Simulation summary

compound	space group	case	functional	remark	result	measured
monoclinic ZrTi<sub>5</sub>N<sub>6</sub>(100) surface	No. 12	slab thickness = 6.4 Å	DFT-PBEsol	-	density of states within about 0.2 eV of the Fermi energy 0.367 states/eV per atom	-
trigonal ZrSn<sub>3</sub>Se<sub>8</sub>	No. 164	-	LAK	-	orientationally averaged effective hole mass (harmonic average) 0.310 m₀	-
GeSiO4	P-421m	neutral O vacancy (next to 2 Ge and 1 Si), 24-atom cell, from the pure elements	DFT-PBEsol	-	defect formation enthalpy ΔH<sub>f</sub> 4.77 eV	-
orthorhombic ordered Sn<sub>0.5</sub>Si<sub>0.5</sub>O<sub>2</sub>(110) surface	No. 20	slab thickness = 5.3 Å	revPBE+D3(BJ)	doubtful: it includes the strain energy of another functional's geometry	surface energy per unit area 0.54 J m⁻²	-
C49 TiSi<sub>2</sub>(100) surface	-	slab thickness = 5.3 Å	optB88-vdW	-	calculated electronic band gap 0.00 eV	bulk TiSi2 (C49, Cmcm): band gap 0 eV (metallic, no gap)
B1 PbTe(110) surface	-	slab thickness = 9.1 Å	DFT-PBEsol	-	⟨d<sub>NN</sub>⟩ 3.040 Å; separation of the film's two opposite outermost atomic planes 7.102 Å; closest atom–atom distance 3.033 Å	-
monoclinic ordered Mg<sub>0.5</sub>Cd<sub>0.5</sub>SnSi<sub>2</sub>O<sub>6</sub>	No. 5	-	r2SCAN+D3(BJ)	doubtful: it includes the strain energy of another functional's geometry	E<sub>mix</sub> (ref. CdSnSi<sub>2</sub>O<sub>6</sub> and MgSnSi<sub>2</sub>O<sub>6</sub>, both C2/c) 7.631 meV/atom	-
orthorhombic ordered Zr<sub>0.5</sub>Ti<sub>0.5</sub>Si(100) surface	No. 31	slab thickness = 9.2 Å	r2SCAN+SOC	-	E<sub>vac</sub> − E<sub>F</sub> 3.66 eV	-
tetragonal NbW<sub>2</sub>	No. 139	-	DFT-PBEsol	doubtful: it includes the strain energy of another functional's geometry	formation energy -0.06 eV/atom	-
CoPd	P63/mmc	(10-10) surface, 9.2 Å film	MEAM (force field)	-	surface energy per unit area 1.87 J m⁻²	-
4H-SiC	P63mc	Al substituting for Si (site 2 of 2), 1 in 16	DFT (r2SCAN)	-	lattice parameter along the a axis 3.085 Å; c-axis length 10.14 Å; average nearest-neighbor distance at the 4-coordinate dopant site 1.974 Å; per-atom volume change ΔV/V<sub>0</sub> 1.049 %	-
hexagonal Al<sub>4</sub>As<sub>2</sub>S<sub>3</sub>	No. 187	-	PET-OMAD-S (machine-learned potential)	-	elastic tensor component C<sub>44</sub> 1.39 GPa; highest Γ-point phonon frequency of the simulation cell 387.2 cm-1	-
LiRuGa<sub>2</sub>	-	(110)-oriented film, approx. thickness 11 Å, In instead of the outermost Ga	DFT-PBEsol	-	E<sub>vac</sub> − E<sub>F</sub> 4.29 eV	-
Ga4TeSe2S	P3m1	Br substituting for Te, 1 in 4	PBE+D3(BJ)	doubtful: the k-mesh, or the interpolation on it, may be too coarse	average nearest-neighbor distance at the 3-coordinate dopant site 2.636 Å	-
monoclinic ordered HgS<sub>0.2</sub>Se<sub>0.4</sub>Te<sub>0.4</sub>	No. 8	gallium substitutional on mercury (next to 3 Se and 1 Te), 1-in-15 replacement	DFT-PBEsol	-	lattice parameter along the a axis 7.637 Å; b lattice parameter 4.401 Å; c-axis length 18.06 Å; average nearest-neighbor distance at the 4-coordinate dopant site 2.534 Å; per-atom volume change ΔV/V<sub>0</sub> -0.747 %	-
orthorhombic PtSi	No. 62	-	DFT (r2SCAN)	-	density of states within about 0.4 eV of the Fermi energy 0.228 states/eV per atom	-
Cs2SnI6	Fm-3m	neutral Sn vacancy, 36-atom cell	DFT-PBE	-	average displacement of first-nearest-neighbor atoms away from the defect site -0.019 Å; maximum host-atom displacement 0.115 Å	-
alpha-CuInSe<sub>2</sub>(110) surface	-	slab thickness = 4.1 Å	hybrid DFT (HSE06)	-	calculated lowest direct band-gap energy E<sub>dir</sub> 2.258 eV	bulk CuInSe2 (chalcopyrite, I-42d): band gap 0.98 eV
Ag(110) surface	-	slab thickness = 4.2 Å	EAM (force field)	-	surface energy per unit area 0.76 J m⁻²	Ag (Fm-3m): mean surface energy 1.14 J/m²
cubic ordered Li<sub>2</sub>Se<sub>0.25</sub>S<sub>0.75</sub>	No. 221	-	MACE-MPA-0 (machine-learned potential)	-	bulk modulus B<sub>0</sub> 36 GPa	-
tetragonal SrSnP	No. 129	-	DFT (r2SCAN)	doubtful: the average over energy may be far from the value at the Fermi level itself, and can even change the other way	density of states within about 0.4 eV of the Fermi energy 0.252 states/eV per atom	-
smithsonite (ZnCO3)	R-3c	-	DFT (r2SCAN)	-	lattice parameter along the a axis 4.650 Å; c-axis length 14.96 Å	a = 4.653, c = 15.025 Å (calcite type (smithsonite), 299 K, X-ray diffraction)
trigonal ZrTa<sub>2</sub>C<sub>3</sub>	No. 164	neutral hydrogen interstitial defect, cell size N<sub>atoms</sub> = 24	DFT-PBEsol	-	density of states within about 0.4 eV of the Fermi energy 0.293 states/eV per atom	-
rhombohedral HfNb<sub>3</sub>O<sub>8</sub>	No. 166	neutral niobium vacancy (site 2 of 2), cell size N<sub>atoms</sub> = 36	DFT-PBEsol	-	average displacement of first-nearest-neighbor atoms away from the defect site 0.180 Å; maximum host-atom displacement 0.242 Å	-